DFT results

Ti2Mo2C3 (space group R-3m, rhombohedral), boron replacing carbon (BC) (next to 6 Ti), on 1 of 12 sublattice sites | PET-OMat-S (machine-learned potential) | substitution energy: 1.10 eV
Au5In (space group P2/m), (110) surface, 11.4 Å film | r2SCAN+D3(BJ)+SOC (remark: doubtful: the cells may differ in a second way, such as a distortion that only some of them made, so their differences needn't come from the stated change) | E_vac − EF: 4.74 eV
ordered Mg0.2Cd0.4Hg0.4Se (space group I-4m2, tetragonal) | r²SCAN | lattice parameter along the a axis: 4.335 Å | c: 30.48 Å | crystallographic density Dx: 6.059 g/cm3 | average distance from each atom to its closest neighbor: 2.639 Å | shortest interatomic distance d_min: 2.580 Å
Fe3Al2Si3 (space group P-1, triclinic), tellurium replacing aluminum (TeAl) (13-fold site), on 1 of 8 sublattice sites | TASK (remark: doubtful) | net spin magnetization integrated over the cell: 3 Bohr magnetons | maximum local spin moment: 1.363 Bohr magnetons
Ca4SnP (space group P4/mmm, tetragonal), (101) face, 8.2 Å thick layer | PBEsol | γ_surf: 0.52 J/m²
AlB2-type MgB2 (space group P6/mmm, hexagonal), yttrium replacing magnesium (YMg), on 1 of 8 sublattice sites | r²SCAN | average DOS within approximately ±0.4 eV of the Fermi level: 0.193 states/eV per atom
Sc8Se6Te5S (space group Pm) | r2SCAN+D3(BJ) | V/N: 26.3 Å³/atom
Nb4AlC3 (space group P63/mmc), Co substituting for Al, 25% Co | HSE06 | average DOS within approximately ±0.4 eV of the Fermi level: 0.257 states/eV per atom | spin polarisation in the vicinity of the Fermi level: -5.36 % | net spin magnetization integrated over the cell: 2.805 Bohr magnetons | maximum local spin moment: 2.596 Bohr magnetons
Ta2Mo3CrC6 (space group P3m1, trigonal), silicon replacing carbon (SiC) (site 1 of 6), on 1 of 24 sublattice sites | HSE06 | average DOS within approximately ±0.4 eV of the Fermi level: 0.338 states/eV per atom
ordered MgPbS1.75Se0.25 (space group C2/m, monoclinic), neutral sulfur vacancy (VS) (site 4 of 4), 32-atom cell, μi = μi(pure element) | r²SCAN | formation energy: 2.82 eV
PdTl2F6 (space group Fm-3m, cubic), (110) face, 6.0 Å thick layer | r²SCAN | electron affinity χ: 5.41 eV
IrF4 (space group Fdd2, orthorhombic), (100) face, 9.4 Å thick layer | HSE06 | electron affinity χ: 6.86 eV